When Sr<sub>2</sub>SnS<sub>4</sub>(010) [Ama2] on CuGaS<sub>2</sub>(110) [I-42d], coincidence cell 2 is calculated with r²SCAN+rVV10, the ideal work of separation is 0.688 J/m^2, the minimum interfacial distance is 2.34 Å and the interface dipole is -1.48 eV.

We ran r²SCAN+rVV10 on Fm-3m Ar(110) on Pbca HfO2(011), fit 2 and found that its ideal work of separation is 0.190 J/m^2, its minimum interfacial distance is 2.97 Å and its interface dipole is -0.599 eV.

When VRh<sub>3</sub>(110) [Pm-3m] on Ca<sub>3</sub>SiO(001) [Pnma] is calculated with r²SCAN+rVV10 (remark: this method failed a lab check: work of separation), the ideal work of separation is 2.58 J/m^2.

When TaIr<sub>3</sub>(110) [Pm-3m] on ScNi<sub>2</sub>(110) [Fd-3m] is calculated with r²SCAN+rVV10, the ideal work of separation is 5.47 J/m^2, the minimum interfacial distance is 2.42 Å and the Φ(TaIr<sub>3</sub>) − Φ(ScNi<sub>2</sub>) is 0.309 eV.

We ran r²SCAN+rVV10 on SrMg(110) [Pm-3m] on TaN(10-10) [P-62m], coincidence cell 4 and found that its ideal work of separation is 2.54 J/m^2, its minimum interfacial distance is 2.12 Å and its Φ(SrMg) − Φ(TaN) is -0.844 eV.

We ran r²SCAN+rVV10 on HfZrO<sub>4</sub>(001) [P2<sub>1</sub>] [ferroelectric hafnia (100)] on MnS(100) [Fm-3m] and found that its ideal work of separation is 1.56 J/m^2, its minimum interfacial distance is 2.03 Å and its interface dipole is 0.485 eV.

When R-3 CaPtF6(01-12) on P63/mmc MoSe2(0001) is calculated with r²SCAN+rVV10, the ideal work of separation is 0.269 J/m^2, the minimum interfacial distance is 3.00 Å and the interface dipole is 0.243 eV.

We ran r²SCAN+rVV10 on P63/m Ti3Se4(10-10) on F-43m AlAs(110) (remark: this method failed a lab check: work of separation) and found that its ideal work of separation is 0.963 J/m^2.

When TlBiTe<sub>2</sub>(0001) [R-3m] on MoTe<sub>2</sub>(0001) [P6<sub>3</sub>/mmc] is calculated with r²SCAN+rVV10, the ideal work of separation is 0.256 J/m^2, the minimum interfacial distance is 3.42 Å and the interface dipole is -0.189 eV.

We ran r²SCAN+rVV10 on GaAs(100) [F-43m] on CaSnO<sub>3</sub>(010) [Pnma], coincidence cell 3 and found that its ideal work of separation is 1.60 J/m^2, its minimum interfacial distance is 1.94 Å and its interface dipole is 0.162 eV.

When Fm-3m YH2(111) on P-3m1 SnS2(0001) is calculated with r²SCAN+rVV10 (remark: this method failed a lab check: work of separation), the ideal work of separation is 2.43 J/m^2.

We ran r²SCAN+rVV10 on R-3m RbDyS2(10-14) on Fd-3m Ge(110) and found that its ideal work of separation is 0.618 J/m^2, its minimum interfacial distance is 2.42 Å and its interface dipole is -1.80 eV.

We ran r²SCAN+rVV10 on Ba<sub>2</sub>SnO<sub>4</sub>(001) [I4/mmm] on Ba<sub>5</sub>Ta<sub>4</sub>O<sub>15</sub>(0001) [P-3m1] and found that its ideal work of separation is 0.693 J/m^2, its minimum interfacial distance is 2.58 Å and its interface dipole is 0.0334 eV.

When GeSe(100) [Pnma] on SrMg<sub>2</sub>N<sub>2</sub>(10-11) [P-3m1] is calculated with r²SCAN+rVV10, the ideal work of separation is 0.945 J/m^2, the minimum interfacial distance is 1.76 Å and the interface dipole is 0.963 eV.

We ran r²SCAN+rVV10 on Mo<sub>5</sub>Si<sub>3</sub>(110) [I4/mcm] on W<sub>5</sub>Si<sub>3</sub>(110) [I4/mcm] and found that its ideal work of separation is 5.61 J/m^2, its minimum interfacial distance is 2.51 Å and its Φ(Mo<sub>5</sub>Si<sub>3</sub>) − Φ(W<sub>5</sub>Si<sub>3</sub>) is 0.187 eV.

When Pm-3m PrMg(100) on P4/mbm YB4(110) is calculated with r²SCAN+rVV10, the ideal work of separation is 3.77 J/m^2, the minimum interfacial distance is 2.71 Å and the Φ(PrMg) − Φ(YB<sub>4</sub>) is -2.26 eV.